With r2SCAN+rVV10, we obtain for the reaction La* + BF3(g) → [1 B in La's place]* + LaF3(g) at a top La atom (originally bonded to 6 O) on hexagonal La2O3(0001) with no adsorbed species (1.20 nm² slab cell) (remark: not checked against measurements) a reaction energy of the conversion of 1.64 eV.